Calculated properties

r²SCAN run on low-density non-crystalline InGaZnO₄ (mass density 5.24 g/cm³), O atom (bonded to 3 In and 1 Ga; 2.37 Å from the defect) at an O vacancy (charge +2; the missing O was bonded to 2 In and 1 Ga; nearest metals In at 2.4 Å, Ga at 2.5 Å, In at 2.6 Å, Ga at 3.2 Å and In at 3.4 Å) (remark: not checked against measurements; a learned potential made the glass; without the cell's charged background, about 0.2 eV higher per unit of positive charge; with the core hole its sign may differ) finished: initial-state contribution to the O 1s binding energy shift from the average over O atoms in the defect-free film = 0.80 eV, initial-state chemical shift of the O 1s XPS binding energy from the same atom's defect-free value = 0.68 eV
r²SCAN run on amorphous ternary oxide containing indium and zinc in a mole ratio of 1 to 1, O atom (bonded to 2 In and 2 Zn; 2.64 Å from the defect) at an O vacancy holding two H (charge 0; as two H on metals; the missing O was bonded to 3 In and 1 Zn; nearest metals Zn at 1.9 Å, In at 2.1 Å, In at 2.2 Å, In at 2.7 Å and Zn at 3.2 Å) (remark: not checked against measurements; a learned potential made the glass; with the core hole its sign may differ) finished: initial-state contribution to the O 1s binding energy shift from the average over O atoms in the defect-free film = -0.03 eV, initial-state chemical shift of the O 1s XPS binding energy from the same atom's defect-free value = -0.04 eV
r²SCAN run on amorphous ternary oxide containing indium and gallium in a mole ratio of 1 to 1, O atom (bonded to 2 In and 1 Ga; to 3 In and 1 Ga without the defect; 1.67 Å from the defect) at an O vacancy (charge +2; the missing O was bonded to 3 In; nearest metals In at 1.9 Å, In at 2.3 Å, In at 2.4 Å, In at 3.1 Å and Ga at 3.2 Å) (remark: not checked against measurements; a learned potential made the glass; without the cell's charged background, about 0.2 eV higher per unit of positive charge; with the core hole its sign may differ) finished: initial-state contribution to the O 1s binding energy shift from the average over O atoms in the defect-free film = 0.07 eV, initial-state chemical shift of the O 1s XPS binding energy from the same atom's defect-free value = 0.03 eV
r²SCAN run on amorphous In-Ga-Zn-O (In:Ga:Zn = 3:1:1), O atom (neighbours Ga at 1.85 Å (which has 4 O), In at 2.10 Å (5 O), In at 2.19 Å (6 O)), pristine, quenched model 2 (remark: not checked against measurements; a learned potential made the glass) finished: initial-state contribution to the O 1s binding energy shift from the average over O atoms in the defect-free film = 0.23 eV
r²SCAN run on amorphous In-Ga-Zn oxide (In:Ga:Zn = 4:2:3), O atom (bonded to 2 In and 2 Zn; 3.17 Å from the defect) at an O vacancy (charge +2; the missing O was bonded to 1 In, 1 Ga and 2 Zn; nearest metals Zn at 2.3 Å, Zn at 2.3 Å, Ga at 2.9 Å, Ga at 3.2 Å and In at 3.7 Å) (remark: not checked against measurements; a learned potential made the glass; includes a lasting rearrangement of the glass; without the cell's charged background, about 0.2 eV higher per unit of positive charge; with the core hole its sign may differ) finished: initial-state contribution to the O 1s binding energy shift from the average over O atoms in the defect-free film = 0.45 eV, initial-state chemical shift of the O 1s XPS binding energy from the same atom's defect-free value = 0.27 eV
r²SCAN run on amorphous In-Ga-Zn-O (In:Ga:Zn = 2:2:1), O atom (bonded to 2 Ga and 1 Zn; 2.82 Å from the defect) at interstitial H (charge +1; as a hydroxyl; nearest metals Zn at 2.4 Å, Zn at 2.6 Å, In at 2.7 Å, In at 2.7 Å and In at 2.8 Å) (remark: not checked against measurements; a learned potential made the glass; without the cell's charged background, about 0.2 eV higher per unit of positive charge; with the core hole its sign may differ) finished: initial-state contribution to the O 1s binding energy shift from the average over O atoms in the defect-free film = 0.69 eV, initial-state chemical shift of the O 1s XPS binding energy from the same atom's defect-free value = 0.12 eV
r²SCAN run on amorphous ternary oxide containing gallium and zinc in a mole ratio of 1 to 1, O atom (bonded to 2 Ga and 1 Zn; 3.73 Å from the defect) at an O vacancy holding one H (charge -1; as H on metal; the missing O was bonded to 2 Ga and 1 Zn; nearest metals Ga at 1.9 Å, Zn at 1.9 Å, Ga at 2.4 Å, Zn at 3.2 Å and Ga at 3.3 Å) (remark: not checked against measurements; a learned potential made the glass; metals trap two of the electrons, and in HSE06 such forms are almost never as stable as charge +1; without the cell's charged background, about 0.2 eV higher per unit of positive charge; with the core hole its sign may differ) finished: initial-state contribution to the O 1s binding energy shift from the average over O atoms in the defect-free film = 0.00 eV, initial-state chemical shift of the O 1s XPS binding energy from the same atom's defect-free value = -0.07 eV
r²SCAN run on amorphous In-Ga-Zn-O (In:Ga:Zn = 1:2:1), O atom (bonded to 1 Ga and 3 Zn; 3.49 Å from the defect) at interstitial H (charge -1; as a hydroxyl; nearest metals Ga at 2.5 Å, Ga at 2.6 Å, Ga at 2.6 Å, Ga at 2.6 Å and In at 2.6 Å) (remark: not checked against measurements; a learned potential made the glass; metals trap two of the electrons, and in HSE06 such forms are almost never as stable as charge +1; without the cell's charged background, about 0.2 eV higher per unit of positive charge; with the core hole its sign may differ) finished: initial-state contribution to the O 1s binding energy shift from the average over O atoms in the defect-free film = -0.44 eV, initial-state chemical shift of the O 1s XPS binding energy from the same atom's defect-free value = -0.07 eV